First-principles data

Task: estimate the PBEsol on HSE06 geometries result for the B$_\text{C}$–Si$_\text{C}$ pair in 4H-carborundum (4H polytype, charge 0, spin 1/2, on the quasi-cubic site of C and the quasi-cubic site of C, about C1 symmetry, nucleus: Si with 3 C at 1.87 to 1.88 Å and 1 Si at 2.20 Å, 4.91 Å from the atom with the most spin) (remark: the isotropic part lacks core polarization).
Answer: ²⁹Si isotropic hyperfine coupling constant -28.6 MHz and b(²⁹Si) (A∥ = a + 2b) -8.32 MHz

Task: estimate the PBEsol on HSE06 geometries result for the Au$_\text{Si}$–Li$_\text{i}$ pair in Si (elemental silicon) (charge +1, spin 3/2, about C3v symmetry, nucleus: Si with 4 Si at 2.36 Å, 5.96 Å from the atom with the most spin, mean of 6 alike) (remark: the ground state is unsure; the isotropic part lacks core polarization).
Answer: ²⁹Si isotropic hyperfine coupling constant -5.84 MHz and b(²⁹Si) (A∥ = a + 2b) -1.44 MHz